Within HSE06 hybrid DFT, LaAuS2 in Pnnm is found to have a calculated widest DOS gap near the Fermi level EF of 2.380 eV and a calculated ε(lowest unoccupied) − ε(highest occupied) of 2.380 eV. Nb substituting for Gd in hexagonal Gd2O3 in P-3m1 (1 in 12) was studied in DFT (PBEsol) (remark: doubtful), where its total magnetization of the cell equals 75 μ_B and its largest atomic spin magnetic moment equals 6.763 μ_B. Within HSE06 hybrid DFT, Fe3Pd2 in P4/mmm is found to have a DOS within ~0.4 eV of EF of 0.406 states/eV per atom, a spin polarization near the Fermi level of -52.48 % and a largest atomic spin magnetic moment of 3.503 μ_B. Within HSE06 hybrid DFT, a slab model of the (110) surface of NaBa2RuO6 (about 12 Å thick, with C for the outermost O) is found to have a magnetic moment per atom of 0.20 Bohr magnetons per atom. The (010) surface plane of Cd3O2S in Cc (17.0 Å film) was studied in HSE06 hybrid DFT, where its mean nearest-neighbour distance equals 2.222 Å, its vertical distance between the film's topmost and bottommost nuclei equals 15.76 Å and its shortest interatomic distance equals 2.073 Å. Niobium replacing tantalum in WC-type tantalum nitride (12.5% Nb) was studied in r2SCAN meta-GGA, where its DOS within ~0.4 eV of EF equals 0.045 states/eV per atom. Tellurium replacing selenium (site 1 of 2) in NbSe2Br2 in C2/m (1 in 20) was studied in mTASK, where its calculated widest DOS gap near the Fermi level EF equals 1.437 eV and its calculated ε(lowest unoccupied) − ε(highest occupied) equals 1.437 eV. Within r2SCAN meta-GGA, vanadium replacing chromium (next to 5 Cr and 7 Ga) in Cr3Ga4 in C2/m (1 in 18) (remark: doubtful: the reference from which the result counts may be unsound) is found to have a substitution energy E_sub of -0.86 eV. Within DFT-LDA, ScZr5N6 in C2/m is found to have a DOS within ~0.4 eV of EF of 0.286 states/eV per atom. Neutral titanium on the cobalt site (8-fold site) in Ti2Co4Al3 in P-3m1 (36-atom cell, from the pure elements) was studied in HSE06 hybrid DFT (remark: doubtful: it includes the strain energy of another functional's geometry), where its E_f equals 2.39 eV. Within HSE06 hybrid DFT, Ba2Ag3GaAl4 in P-4m2 is found to have a DOS within ~0.4 eV of EF of 0.484 states/eV per atom, an arithmetic mean of the Voigt and Reuss shear moduli of 23.58 GPa, an aggregate Young's modulus Y (VRH) of 61.53 GPa, a c11 of 93.87 GPa, a c12 of 22.70 GPa and a c13 of 42.97 GPa. Within r2SCAN+rVV10, a neutral cobalt self-interstitial in CaCoF5 in C2/c (28-atom cell, from the pure elements) (remark: not the ground state) is found to have an E_f of -1.79 eV. A neutral interstitial fluorine atom in NbMoSeTe3 in P3m1 (24-atom cell) was studied in optB86b-vdW, where its DOS within ~0.4 eV of EF equals 0.533 states/eV per atom, its total magnetization of the cell equals 0.003 μ_B and its largest atomic spin magnetic moment equals 0.001 μ_B. Neutral aluminum on the yttrium site in YSc2RhAl3Si2 in Amm2 (36-atom cell) was studied in SCAN+rVV10, where its DOS within ~0.4 eV of EF equals 0.323 states/eV per atom. Within DFT-LDA, PdSn in P63/mmc (remark: doubtful: it includes the strain energy of another functional's geometry) is found to have an E_f of -0.54 eV/atom. Hf4Pd2Ag3Au3 in I4mm was studied in optPBE-vdW, where its DOS within ~0.4 eV of EF equals 0.407 states/eV per atom and its enthalpy of mixing ΔH_mix from the P4mm end members Hf2PdAu3 and Hf2PdAg3 equals -3.819 meV per atom. Within WC, Ga substituting for Si in WCoGe2Si2 in P4/mmm (25% Ga) is found to have a DOS within ~0.4 eV of EF of 0.285 states/eV per atom. Within HSE06 hybrid DFT, Al substituting for Ge in CaAu2Ge2 in I4/mmm (1 in 10) is found to have a substitution energy E_sub of -0.42 eV. Within r2SCAN meta-GGA, Ni2Al9 in P21/c is found to have a DOS within ~0.4 eV of EF of 0.312 states/eV per atom. A neutral S vacancy (next to 2 Cd and 3 Pb) in Pb3CdS4 in Imm2 (24-atom cell) was studied in r2SCAN+rVV10, where its calculated widest DOS gap near the Fermi level EF equals 0.801 eV and its calculated ε(lowest unoccupied) − ε(highest occupied) equals 0.801 eV. The (10-10) surface plane of Sc3Ru3BP2 in P-62m (16.9 Å film) was studied in r2SCAN+SOC, where its DOS within ~0.2 eV of EF equals 0.360 states/eV per atom. The (10-10) surface plane of CaCuIn in P-62m (6.4 Å film) was studied in DFT-LDA (remark: doubtful), where its DOS within ~0.2 eV of EF equals 0.513 states/eV per atom. The (10-10) surface plane of PtAl4Si in R-3m (6.1 Å film) was studied in HSE06 hybrid DFT (remark: doubtful: it includes the strain energy of another functional's geometry), where its specific surface energy equals 1.27 J/m². Within DFT (PBEsol), Sc2Cu2Zn3 in C2/m is found to have a DOS within ~0.2 eV of EF of 0.597 states/eV per atom, an arithmetic mean of the Voigt and Reuss shear moduli of 44.44 GPa, an aggregate Young's modulus Y (VRH) of 116.5 GPa, a VRH Poisson's ratio of 0.310, a polycrystalline longitudinal sound velocity of 5.039 km/s and a vt (polycrystal) of 2.643 km/s. Mo3Se4 in R-3 was studied in DFT (PBEsol), where its calculated widest DOS gap near the Fermi level EF equals 0.600 eV and its calculated ε(lowest unoccupied) − ε(highest occupied) equals 0.000 eV. In experiments on it, the band gap is 0 eV (Chevrel phase, a metal, no gap). Rh5Co8Ni3 in P3m1 was studied in DFT (PBEsol), where its E_f equals 0.07 eV/atom. Within rev-vdW-DF2, silver replacing arsenic in beta-arsenic telluride in R-3m (1 in 14) is found to have a calculated widest DOS gap near the Fermi level EF of 0.226 eV and a calculated ε(lowest unoccupied) − ε(highest occupied) of 0.000 eV. In experiments on undoped As2Te3 (C2/m), the band gap is 1.0 eV (298 K). Neutral nickel on the yttrium site in Y2Ir3NiAl4 in P-4m2 (30-atom cell) was studied in r2SCAN meta-GGA, where its average displacement of first-nearest-neighbor atoms away from the defect site equals -0.029 Å and its largest host-atom relaxation distance equals 0.143 Å. A slab model of the (311) surface of IrSn2 (about 8 Å thick, with Pb for the outermost Sn) was studied in DFT (PBEsol), where its mean nearest-neighbour distance equals 2.663 Å, its distance between the outermost atomic planes equals 7.066 Å and its nearest-neighbor distance between a substituted site and the rest of the film equals 2.754 Å. A neutral zinc monovacancy (next to 4 Al and 8 Zn) in Zn7Al in C2/m (32-atom cell) was studied in HISS, where its DOS within ~0.4 eV of EF equals 0.266 states/eV per atom. β-gallium selenide was studied in rVV10, where its unit-cell edge length a equals 3.842 Å and its lattice parameter c equals 16.20 Å. Measurements on it find a = 3.759, c = 16.04 Å (β). Phosphorus replacing oxygen (site 4 of 4) in SnAl4O7 in Pmn21 (1 in 28) was studied in MACE-MPA-0 (machine-learned potential), where its substitution energy E_sub equals 6.60 eV.